PBE run on Al2IrTh6 (I4/m, No. 87) finished: volume = 27 Å³ per atom
r2SCAN+rVV10 run on Rh2Se3 (Pbcn, No. 60), without spin polarization finished: volume = 18 Å³ per atom
HSE06 run on MgSrGe (Pnma, No. 62) finished: volume = 26 Å³ per atom
r2SCAN run on CrMnS2 (P2, No. 3) finished: density = 4.32 g/cm³, cohesive energy = 4.11 eV/atom, states at Fermi level = 0.361 per eV per atom
r2SCAN run on VK3O4 (Pmn21, No. 31) finished: density = 2.66 g/cm³, energy above competing phases = 16 meV/atom, cohesive energy = 4.68 eV/atom
r2SCAN run on Cu2BeO3 (I-4m2) finished: formation energy = -1.5 eV per atom
HSE06 run on LuNaP2S6 (P-1, No. 2) finished: calculated band gap = 3.6 eV
r2SCAN+rVV10 run on Hg2NaCsS3 (Pmm2, No. 25) finished: density = 5.74 g/cm³, energy above competing phases = 112 meV/atom, cohesive energy = 2.50 eV/atom